Crystal  Symmetry  System  Theory  Remark  Result
Ir3CuAg2Ni  Cm, No. 8  -  r²SCAN  -  near-Fermi-level density of states (DOS, window half-width ≈ 0.4 eV) 0.981 states/eV per atom; ΔE_mix vs. Cm NiAg2Cu4 and Cm NiAg2Ir4 26.30 meV per atom
Ti3Co2Ga3  P31m  neutral Co vacancy, 24-atom cell, from the pure elements  LDA  doubtful: it includes the strain energy of another functional's geometry  formation energy E_f 1.49 eV
AgZr2Sc6  P-62m, No. 189  (10-10) face, d_slab = 14.6 Å  HSE06  -  calculated energy gap 0.00 eV
Ga5InS6  P3m1, No. 156  aluminum replacing indium (Al_In), substituted fraction x = 1/4  LDA  -  calculated width of the largest electronic gap close to EF 1.247 eV; calculated energy separation between the highest filled and lowest empty states 1.247 eV
CuNiY  Pmma, No. 51  (110) face, d_slab = 9.4 Å  HSE06  doubtful: it includes the strain energy of another functional's geometry  E_surf 1.26 J/m²
K2CsBr3  Immm, No. 71  (010) face, d_slab = 3.4 Å  HSE06  -  electron affinity χ 1.26 eV
In3P2Sb  Cmc21, No. 36  (110) face, d_slab = 8.4 Å  r²SCAN  -  ionization potential 5.35 eV
scheelite-type barium molybdate  I41/a, No. 88  gadolinium replacing molybdenum (Gd_Mo), substituted fraction x = 1/4  HSE06  -  ΔE_sub 5.15 eV
InAg2Sr2  P4/mbm, No. 127  -  PBEsol  -  near-Fermi-level density of states (DOS, window half-width ≈ 0.2 eV) 0.577 states/eV per atom; shear modulus (VRH average) 12.33 GPa; Hill-averaged Young's modulus 33.39 GPa; stiffness matrix element C11 44.14 GPa; stiffness matrix element C12 34.52 GPa; stiffness matrix element C13 35.60 GPa
Cu3SrO4  P4/mmm, No. 123  neutral antisite copper on the strontium sublattice (Cu_Sr), calculated in a cell of 32 atoms  r²SCAN  -  average nearest-neighbor outward relaxation at the defect site -0.026 Å; largest atomic shift in the host crystal 0.265 Å
CeBaN2  P63/mmc, No. 194  -  r²SCAN  -  V/N 18.4 Å³/atom
ordered In0.5Al0.5As0.5Sb0.5  P3m1, No. 156  neutral antisite indium on the arsenic sublattice (In_As) (next to 1 Al and 3 In), 32-atom supercell, referenced to the pure elements  LDA  doubtful: it includes the strain energy of another functional's geometry  formation energy E_f 1.89 eV
FeCaO2Br  C2/m, No. 12  -  PBEsol  -  near-Fermi-level density of states (DOS, window half-width ≈ 0.4 eV) 0.411 states/eV per atom; DOS spin polarization near EF -48.73 %; highest spin moment of any atom 3.281 Bohr magnetons
LaYAgCu  P4mm  Zn substituting for Cu, 1 in 8  PET-OMat-S (machine-learned potential)  -  ΔE_sub -0.36 eV
triclinic copper(II) tungstate  -  (100) face, d_slab = 4.6 Å  AM05  not the ground state  net magnetization 0.00 μB per atom
CuAu5Mg4  P4/mmm, No. 123  manganese replacing magnesium (Mn_Mg) (14-fold site), 25% Mn doping  AM05  -  near-Fermi-level density of states (DOS, window half-width ≈ 0.4 eV) 0.340 states/eV per atom; DOS spin polarization near EF -13.81 %; total spin moment ms of the cell 4.143 Bohr magnetons; highest spin moment of any atom 3.885 Bohr magnetons